Simulation summary

HSE06 on r²SCAN geometries run on amorphous oxide with a metal composition of In:Ga:Zn = 3:2:1, O atom (bonded to 2 In, 1 Ga and 1 Zn; to 1 In, 1 Ga and 1 Zn without the defect; 3.34 Å from the defect) at an O vacancy (charge +2; the missing O was bonded to 1 In and 2 Ga; nearest metals Ga at 1.7 Å, In at 2.3 Å, Ga at 2.9 Å, Ga at 3.0 Å and In at 3.5 Å) (remark: such values missed their lab check; a learned potential made the glass) finished: quadrupole coupling C_Q of ¹⁷O = 2.81 MHz
harmonic transition-state theory on RPBE//rev-vdW-DF2 run on reaction SiH3Cl* → SiH3* + Cl* on Si-terminated IrSi(011) (axes b < a < c) precovered with 2.5 CH2CHCH2 per nm², 1.57 nm² cell (remark: the saddle has no imaginary mode on a rigid slab; the layer rearranges into a higher form than its reference, and a lower one may exist; the saddle is mainly another motion than the bond's breaking; further bonds break past the saddle; the reactant is unbound in this method, so this means little) finished: log10 of the forward rate constant in s⁻¹ (200 °C) = 1.7, log10 of the forward rate constant in s⁻¹ (300 °C) = 3.4, log10 of the forward rate constant in s⁻¹ (400 °C) = 4.6
r²SCAN+rVV10 run on amorphous-phase Si4O5N2, reaction Si-N + H2 → Si-H + H-N of one molecule with one Si-N bond, at one 1.84 Å bond picked for a low transition state and for a low product, with the attacked Si bonded to 3 O and 1 N, and the leaving N to 3 Si at angles of 110° and 142° to the bond, with the molecule beside it, before it reacts (remark: a learned potential made the glass) finished: Bader charge of the attacked Si = 3.19 e, Bader charge of the leaving N = -2.26 e, Bader charge of the molecule's attacking H = 0.03 e, Bader charge of the transferred H = -0.04 e
HSE06 ΔSCF on r²SCAN+rVV10 geometries run on hydroxylated monoclinic ZrO2(-111) surface (4.5 bridging OH/nm²), C atom (bonded to H, C and N; one of 2 alike) of intact adsorbed 1,3-dimethylimidazol-2-ylidene, coverage 0.75 per nm² (remark: not checked against measurements; a bond of the surface opens) finished: core-level C 1s binding-energy shift (relative to C bonded to H, C and N in gaseous IMe) = 0.00 eV
optB86b-vdW run on bilayer of GaSe-type In2SeTe (Se-In-In-Te from the bottom) sliding from AbbA BccB to AbbA CaaC stacking, sites lettered from the bottom, anions in capitals (remark: not checked against measurements) finished: lattice constant (fixed at the lone layer's) = 4.169 Å, change in the electrostatic potential step (vacuum above minus below) = 35.3 mV, switchable 2D polarization (half the magnitude of the change in the vertical dipole per area) = 0.156 pC/m
r2SCAN meta-GGA run on NbSi2 in P6222, Al migration by the interstitial mechanism finished: Bader charge of Al (at the transition state) = 1.84 e, magnetic moment of Al (at the transition state) = 0 μB, relaxation volume (at the transition state) = 18.6 Å³, shortest Al-Si distance (at the transition state) = 2.24 Å, shortest Al-Nb distance (at the transition state) = 2.58 Å
ωB97M-V/SMD//B3LYP-D4 run on H3O⁺-assisted B–O bond scission by aqueous H3PO4 in the BF2–OSi(OH)3 cluster model of borosilicate glass, 3 further explicit waters, etchant at 1 mol/L, its parts already together, associative path (remark: this method missed its lab check) finished: Gibbs energy of the reactant complex relative to the separated reactants (25 °C) = 17.7 kJ/mol, Gibbs energy of the first transition state relative to the separated reactants (B-O forms and H transfer, 25 °C) = 30.8 kJ/mol, Gibbs energy of the first intermediate relative to the separated reactants (adduct, 25 °C) = -13.0 kJ/mol, Gibbs energy of the second transition state relative to the separated reactants (H transfer, 25 °C) = 5.5 kJ/mol, Gibbs energy of the second intermediate relative to the separated reactants (adduct, 25 °C) = -1.7 kJ/mol, Gibbs energy of the third transition state relative to the separated reactants (B-O breaks, 25 °C) = 38.5 kJ/mol
DFT (PBEsol) run on polar orthorhombic Hf0.5Zr0.5O2 (space group Pca2_1) with 6.25% of the cations replaced by Mg and 6.25% by W, stress-free, one quasi-random Hf14Zr14Mg2W2O64 cell, single domain, axis 1 the long one and 3 along the polarization as counted from fluorite (remark: not checked against measurements) finished: elastic constant C44 = 80 GPa, elastic constant C55 = 78 GPa, elastic constant C66 = 113 GPa
r²SCAN ΔSCF on r²SCAN+rVV10 geometries run on (0001) face of beta-Si3N4 bearing 6.0 NH2 and 6.0 NH species per square nanometre, Zr atom (in C6H18N3Zr; bonded to 3 N, and to 2 N of the surface) of the adsorbed product of the step N-Zr(NEtMe)3* + NH3 → N-Zr(NH2)(NEtMe)2* + HNEtMe (earlier: Zr(NEtMe)4 binds at N-H and loses NEtMe as HNEtMe), coverage 0.67 per nm² (remark: not checked against measurements; the product may have lower forms; less sure for a transition metal in a compound) finished: core-level Zr 3d5/2 binding-energy shift (relative to Zr bonded to 4 N in gaseous Zr(NEtMe)4) = -0.96 eV, initial-state part of the Zr 3d5/2 shift (relative to Zr bonded to 4 N in gaseous Zr(NEtMe)4) = -0.23 eV, final-state (screening) part of the Zr 3d5/2 shift (relative to Zr bonded to 4 N in gaseous Zr(NEtMe)4) = -0.73 eV
r²SCAN+rVV10 run on hydroxylated α-cristobalite SiO2(101) (single silanols, 4.9 OH/nm²), band of the symmetric C-H stretch of CH3 bonded to Al (4 modes per cell) at the reacting site after the step O-SiMe3* + Al2Me6 → O-Al2Me5* + SiMe4 (earlier: SiMe3(NMe2) binds at O-H and loses NMe2 as HNMe2), 1.6 nm² cell (remark: the product may have lower forms) finished: mean length of the stretching bonds = 1.097 Å, Cartesian force constant between the bond's two atoms (along the bond) = 29.5 eV/Å²
r2SCAN meta-GGA run on Si2CN4 in Aea2, substitutional Se impurity at the N site, on the 8b site with 1 C neighbours at a mean 1.21 Å finished: Bader charge of the Se atom (defect charge +1) = 0.02 e, Bader charge of the Se atom (defect charge 0) = -0.45 e, Bader charge of the Se atom (defect charge -1) = -1.16 e
HSE06 on r²SCAN geometries run on WSe2, recoil event initiated on the selenium sublattice, 2H polytype, bonded to 3 W, 150-atom cell at 0 K, at r2SCAN+rVV10's lattice, kicked along [-0.11 -0.89 1 -0.55], 104° from pointing at a bonded neighbour, on a line that passes 1.2 Å from the Se atom 4.9 Å ahead, one trajectory after a recoil of 11.9 eV (remark: not checked against measurements; may be off, as a trajectory didn't conserve energy well) finished: potential energy over the perfect crystal's (at the trajectory's highest frame) = 10.29 eV